PET-OMat-S (machine-learned potential) predicts that a neutral Br antisite on the Mo site in BrMo$_3$S$_3$ (space group R-3, no. 148) (28-atom supercell, referenced to the pure elements) has a defect formation energy of 3.83 eV.

optPBE-vdW gives a neutral N monovacancy (next to 3 Ga and 3 In) in ordered In$_{0.75}$Ga$_{0.25}$N (space group R-3m, no. 166) (32-atom supercell, referenced to the pure elements) (remark: doubtful) a defect formation energy of 0.98 eV.

r²SCAN gives a neutral Sr monovacancy in MgPt$_2$Si$_2$Sr (space group P-3m1, no. 164) (54-atom supercell, referenced to the pure elements) a defect formation energy of 3.91 eV.

r²SCAN predicts that a neutral Se vacancy (next to 1 Cd and 3 Zn) in CdZn4Se2Te3 (space group Cm) (30-atom cell, from the pure elements) has a defect formation energy of 3.31 eV.

LDA gives neutral O at an interstitial site in CaF$_{12}$Sb$_2$ (space group C2, no. 5) (45-atom supercell, referenced to the pure elements) (remark: doubtful: it includes the strain energy of another functional's geometry) a defect formation energy of 1.96 eV.

HSE gives a neutral Ni monovacancy (next to 9 Ni and 1 P) in LaNi$_8$P$_2$ (space group C2/m, no. 12) (33-atom supercell, referenced to the pure elements) (remark: doubtful: it includes the strain energy of another functional's geometry) a defect formation energy of 1.25 eV.

HSE gives a neutral Au-on-Pt antisite (site 2 of 2) in Pt4AuZn10 (space group C2/m) (45-atom cell, from the pure elements) (remark: doubtful: it includes the strain energy of another functional's geometry) a defect formation energy of 0.98 eV.

PET-OMat-S (machine-learned potential) gives a neutral Se vacancy (site 6 of 6) in a sheet of Pt2SSe3 (36-atom cell, from the pure elements) a defect formation energy of 1.81 eV.

BEEF-vdW predicts that neutral interstitial O in LiO$_2$V (space group I4$_1$/amd, no. 141) (32-atom supercell, referenced to the pure elements) (remark: doubtful: it includes the strain energy of another functional's geometry) has a defect formation energy of 1.81 eV.

optB86b-vdW predicts that a neutral Li monovacancy (site 1 of 2) in LiO (space group P-6m2, no. 187) (48-atom simulation cell, O-rich chemical potentials) (remark: doubtful: it includes the strain energy of another functional's geometry) has a defect formation energy of 0.27 eV.

HSE gives a neutral Ir monovacancy in IrMo$_3$Ta$_4$ (space group Pmmm, no. 47) (32-atom supercell, referenced to the pure elements) (remark: doubtful: it includes the strain energy of another functional's geometry) a defect formation energy of 3.95 eV.

LDA gives a neutral Hg monovacancy (site 4 of 5) in CdHg$_5$STe$_5$ (space group Cm, no. 8) (36-atom supercell, referenced to the pure elements) (remark: doubtful: it includes the strain energy of another functional's geometry) a defect formation energy of 1.83 eV.

HSE gives neutral interstitial Ge in Ge$_3$Mo$_2$ (space group C2/m, no. 12) (30-atom simulation cell, Mo-rich chemical potentials) (remark: doubtful: it includes the strain energy of another functional's geometry) a defect formation energy of 0.45 eV.

MS-B86bl predicts that a neutral Ir interstitial in Ir3RhSi4 (space group Pm) (32-atom cell, from the pure elements) (remark: doubtful: it includes the strain energy of another functional's geometry) has a defect formation energy of 3.01 eV.

PET-MAD-S 1.6 (machine-learned potential) predicts that a neutral C vacancy in Si4CGe3 (space group P-4m2) (64-atom cell, from the pure elements) has a defect formation energy of 0.20 eV.

r2SCAN+rVV10 gives a neutral Co monovacancy in CoMoV$_2$ (space group Fm-3m, no. 225) (32-atom supercell, referenced to the pure elements) a defect formation energy of 3.37 eV.